{"compound": "GaN", "system": "Fe–O complex (Fe_Ga–O_N), charge 0, spin 2, about Cs symmetry, nucleus: Ga with 4 N at 1.92 to 1.96 Å, 3.12 Å from the atom with the most spin, mean of 2 alike", "method": "DFT-HSE06", "remark": "the isotropic part lacks core polarization", "gallium-69 hyperfine parameter along the principal axis of weakest coupling [MHz]": 9.04, "intermediate-magnitude principal value of the ⁶⁹Ga hyperfine tensor [MHz]": 9.88, "⁶⁹Ga principal hyperfine coupling constant (largest in magnitude) [MHz]": 11.9}